gas-phase release of a singly charged chlorine cation from RuClBr3⁺ to form RuBr3 | ωB97M-V//ωB97X-D3(BJ) (remark: not checked against measurements) | dissociation energy at 0 K: 6.07 eV
MnF4⁻(g) → MnF3(g) + F⁻(g) | ωB97M-V//ωB97X-D3(BJ) (remark: not checked against measurements) | dissociation energy at 0 K: 4.14 eV
gas-phase dissociation AlMe3(OH2)⁻ → AlMe2(OH2)⁻ (as loosely held pieces) + CH3 | ωB97M-V//ωB97X-D3(BJ) (remark: not checked against measurements; more diffuse functions might bind the anion more) | dissociation energy at 0 K: 3.01 eV
gas-phase dissociation Mo(EtCp)2H⁻ → Mo(EtCp)H + EtCp⁻ | ωB97M-V//ωB97X-D3(BJ) (remark: not checked against measurements; a ground state's spin is unsure) | dissociation energy at 0 K: 3.94 eV
gas-phase dissociation In(CH2SiMe3)Cl2⁻ → In(CH2SiMe3)Cl⁻ + Cl | ωB97M-V//ωB97X-D3(BJ) (remark: not checked against measurements) | dissociation energy at 0 K: 3.39 eV
the gas-phase dissociation Ga(OMe)3⁺ (rearranged) → Ga(OMe)2⁺ + OCH3 | ωB97M-V//ωB97X-D3(BJ) (remark: not checked against measurements) | dissociation energy at 0 K: 2.16 eV
gas-phase dissociation GaMe3(C2H4)⁺ → GaMe2(C2H4)⁺ + CH3 | ωB97M-V//ωB97X-D3(BJ) (remark: not checked against measurements) | dissociation energy at 0 K: 0.46 eV
gas-phase dissociation Zr(iPr)Cl3⁺ → Zr(iPr)Cl2 + Cl⁺ | ωB97M-V//ωB97X-D3(BJ) (remark: not checked against measurements) | dissociation energy at 0 K: 9.53 eV